crystal; symmetry; method; CIELAB lightness; CIE a*; CIE b*; CIELAB chroma C*
ScTaFeRu; P4mm; r2SCAN; 77; 0.00; -2; 2